Computed values

At the PBEsol level, a Pd1 Pt2(110) slab [I4/mmm, #139] (film 3.9 angstroms in thickness) shows a surface energy of 2.18 J/m². According to r2SCAN, an Ag1 I2 Tl1(100) slab [I4/mcm, #140] (film 8.2 angstroms in thickness) has an ionization potential of 6.15 eV. According to HSE06, C2 In1 Sn1 Y4 [P-6m2, #187] (remark: doubtful: it includes the strain energy of another functional's geometry) has a formation energy of -0.61 eV per atom. According to PBEsol, the neutral v(Cu) defect in As2 Cu1 Ni1 Sr2 [P-6m2, #187] (24 atoms per supercell) (remark: doubtful) has a density of states within about 0.4 eV of the Fermi level of 0.494 states/eV per atom. According to r2SCAN, In1 Pd2 Sr1 [R-3m, #166] has a formation energy of -0.70 eV per atom. According to PBEsol, the Au(Pt) defect in Mo1 Ni2 Pt1 [Pnma, #62] (substituted fraction x = 1/8) has a density of states within about 0.4 eV of the Fermi level of 0.790 states/eV per atom. According to r2SCAN, the (100) surface of BaCoO3 [Cmcm] (5.7 Å film) has a largest spin moment on one atom of 2.006 μB. According to r2SCAN, the (100) surface of BaCo2Ga5 [Immm] (10.1 Å film) has a density of states within about 0.2 eV of the Fermi level of 0.644 states/eV per atom.